Computed values

Al2NbRu3 (space group P4/mmm) | DFT-PBEsol (remark: without LO-TO splitting) | top optical phonon 371 cm⁻¹
KLaS2 (space group R-3m) | DFT (LDA) | computed smallest direct gap 2.688 eV
InI (space group Cmcm), at 1 GPa | GLLB-SC | hole mass (harmonic mean over directions) 0.173 m_e
Ir2RhAg (space group P3m1) | DFT-r2SCAN | lowest optical phonon at the zone centre (negative if imaginary) 64.01 cm⁻¹